Calculated properties

bare (100) face of TiN, tricarbonyl(1,3-cyclohexadiene)ruthenium adsorbed on a full inhibitor layer of butanethiol (bound by BuSH → C4H9S* + ½ H2; 5.6 per nm²), less one molecule per cell,, 1.78 nm² cell
functional: transition-state theory on optB88-vdW//r²SCAN+rVV10
remark: not checked against measurements; the reference layer relaxed to a lower form; with estimated vibrations
log10 of the molecular desorption rate constant in s⁻¹ at 150 °C: 10.9
log10 of the molecular desorption rate constant in s⁻¹ at 250 °C: 12.3

amorphous SiO₂ with 4.1×10¹⁴ OH/cm², tetrakis(tert-butoxo)hafnium adsorbed on a full inhibitor layer of butylphosphonic acid (bound by BuPO3H2 + OH* → PC4H10O3* + H2O; 3.4 per nm²), less one molecule per cell,, 1.45 nm² cell
functional: transition-state theory on ωB97M-V//r²SCAN+rVV10
remark: not checked against measurements; one patch of a glass that a learned potential made; the slab has a lower form; with estimated vibrations
log10 of the molecular desorption rate constant in s⁻¹ at 150 °C: 8.0
log10 of the molecular desorption rate constant in s⁻¹ at 250 °C: 11.3

bare W(110), HfCl4 adsorbed on a full inhibitor layer of butyl(dimethylamino)dimethylsilane (bound by SiMe2(nBu)(NMe2) → SiC8H20N* + ½ H2; 2.0 per nm²), 1.48 nm² cell
functional: transition-state theory on r²SCAN+rVV10
remark: not checked against measurements; with estimated vibrations
log10 of the molecular desorption rate constant in s⁻¹ at 150 °C: 12.8

amorphous Al2O3 with 7.2 OH per nm², MoO2Cl2 adsorbed on a full inhibitor layer of hexamethyldisilazane (bound by SiMe3(NHSiMe3) + H* → SiC3H9* + SiC3H11N; 2.7 per nm²), 1.11 nm² cell
functional: transition-state theory on ωB97M-V//r²SCAN+rVV10
remark: not checked against measurements; one patch of a glass that a learned potential made; the slab has a lower form; with estimated vibrations
log10 of the molecular desorption rate constant in s⁻¹ at 250 °C: 12.7

bare Ru(0001), tricarbonyl(trimethylenemethane)ruthenium adsorbed on a full inhibitor layer of pivalic acid (bound by tBuCOOH → C5H9O2* + ½ H2; 3.8 per nm²), less one molecule per cell,, 1.57 nm² cell
functional: transition-state theory on r²SCAN+rVV10
remark: not checked against measurements; it binds more strongly between the inhibitors; with estimated vibrations
log10 of the molecular desorption rate constant in s⁻¹ at 150 °C: 12.2

β-Si₃N₄(0001) (surface groups per nm²: 6.0 Si-H, 6.0 NH), Mo(CO)6 adsorbed, 1.50 nm² cell
functional: transition-state theory on HSE06-D3(BJ)//r²SCAN+rVV10
remark: not checked against measurements
log10 of the molecular desorption rate constant in s⁻¹ at 150 °C: 10.9
log10 of the molecular desorption rate constant in s⁻¹ at 250 °C: 12.0
log10 of the molecular desorption rate constant in s⁻¹ at 350 °C: 12.7

pristine Cu(111), tetrakis(dimethylamido)hafnium adsorbed on a full inhibitor layer of benzenethiol (bound by PhSH → C6H5S* + ½ H2; 5.4 per nm²), 1.48 nm² cell
functional: transition-state theory on r²SCAN+rVV10
remark: not checked against measurements; with estimated vibrations
log10 of the molecular desorption rate constant in s⁻¹ at 150 °C: 12.6